Computed values

Crystal  Symmetry  System  Method  Average outward movement of the atoms coordinating the defect site [Å]  Displacement d$_{max}$ of the most displaced host atom [Å]
orthorhombic K$_{2}$CdSn  Cmcm  neutral Sn monovacancy, calculated in a cell of 32 atoms  r2SCAN  -0.069  0.200